Crystal  Symmetry  Case  Theory  Remark  Result
diamond cubic Si  Fd-3m  In on Si's site next to Se on Si's site, in its lowest form at each charge  DFT-r2SCAN  -  relaxation volume ΔV<sub>rel</sub> of the +1 charge state, Fermi energy at the valence band edge 16.3 Å3; relaxation volume in charge state +1 with the Fermi level at the conduction band minimum 13.4 Å3; ∂E^f/∂ε<sub>biax</sub>, (001) plane, tensile ε > 0, q = +1, E<sub>F</sub> = VBM -124 meV/%; minimum ∂E<sub>form</sub>/∂ε over orientations, uniaxial tension along [110] with lateral relaxation, charge state +1, Fermi level at E<sub>v</sub> -63 meV/%; upper limit over orientations of the formation energy vs. tensile strain slope, uniaxial stress along [110], charge +1, Fermi energy at the valence band edge -53 meV/%
Nb  Im-3m  stretched along [111], otherwise unconstrained  DFT-r2SCAN  this method missed its lab check; in r2SCAN an instability sets in before the peak  ideal tensile strength (first maximum of the true stress) 28.3 GPa; σ<sub>ideal</sub>/E 0.888
F on O's site in amorphous InGaZnO4 of low density (5.24 g/cm³)  -  at an O site originally bonded to Zn at 2.02 Å, Zn at 2.04 Å, In at 2.22 Å, In at 2.23 Å  DFT-r2SCAN  a learned potential made the glass; not checked against measurements; one site in one model  Fermi level, counted upwards from the conduction band minimum, at which the ion takes two electrons and parts into a neutral O vacancy and a distant ion (charge +1) 0.82 eV
Au(111) with 3.4 F per nm² on its terrace  -  etch step *AuF + *F → AuF2(g) (the Au is an adatom, and takes F from the terrace), 1.16 nm² cell  transition-state theory on RPBE//r²SCAN+rVV10  not checked against measurements; the products lie above the transition state  log10 of the rate constant (s⁻¹) from an intermediate at 25 °C 8.6; log10 of the rate constant (s⁻¹) from an intermediate at 250 °C 10.4; log10 of the rate constant (s⁻¹) from an intermediate at 600 °C 11.3